When Si₃CSn₂ (space group Imm2, #44) ((100)-plane biaxial strain: -0.75%) is calculated with PBEsol, the lowest optical phonon at the zone centre (negative if imaginary) is 53.82 cm⁻¹.
We ran PET-OMat-S (machine-learned potential) on Pd₃CaB (space group P4mm, #99) and found that its lowest optical phonon at the zone centre (negative if imaginary) is 104.7 cm⁻¹.
When Ni3N (space group P6322) (+2.4% biaxial strain in the (10-10) plane) is calculated with PBEsol, the lowest optical phonon at the zone centre (negative if imaginary) is 137.7 cm⁻¹.
When HgBa₄ (space group I4/m, #87) is calculated with PBEsol, the lowest optical phonon at the zone centre (negative if imaginary) is 45.27 cm⁻¹.
When Ge₂STe (space group R3m, #160) is calculated with LDA, the lowest optical phonon at the zone centre (negative if imaginary) is 58.79 cm⁻¹.
We ran LDA on Ag2Pt3Zn (space group P4/mmm) and found that its lowest optical phonon at the zone centre (negative if imaginary) is 56.49 cm⁻¹.
We ran PBEsol on Sr2PbO4 (space group P21/m) (on the lattice of Sr2GeO4) and found that its lowest optical phonon at the zone centre (negative if imaginary) is -155.9 cm⁻¹, its mean electronic relative permittivity is 4.261 and its long-wavelength refractive index (mean over directions) is 2.064.
When SrAl₂O₄ (strontium aluminate) (space group Pnma, #62) is calculated with r2SCAN+D3(BJ), the lowest optical phonon at the zone centre (negative if imaginary) is 107.2 cm⁻¹, the mean electronic relative permittivity is 3.404 and the long-wavelength refractive index (mean over directions) is 1.845. Experiment gives SrAl2O4 (P21) a refractive index of 1.663 (at 589 nm, greatest principal value).
We ran PET-MAD-S 1.6 (machine-learned potential) on In₇N₂P₄As (space group R3m, #160) (-1.5% uniaxial deformation along [112̄0]) and found that its lowest optical phonon at the zone centre (negative if imaginary) is 28.15 cm⁻¹.
When NiTiSb (space group P4/nmm, #129) is calculated with LDA, the lowest optical phonon at the zone centre (negative if imaginary) is 54.12 cm⁻¹.
When TiGaO (space group P4/nmm, #129) is calculated with MACE-MPA-0 (machine-learned potential), the lowest optical phonon at the zone centre (negative if imaginary) is -38.88 cm⁻¹.
When Ga₂Cu₂Se₃S (space group C2, #5) is calculated with PET-OMat-S+D3(BJ) (machine-learned potential), the lowest optical phonon at the zone centre (negative if imaginary) is 55.05 cm⁻¹.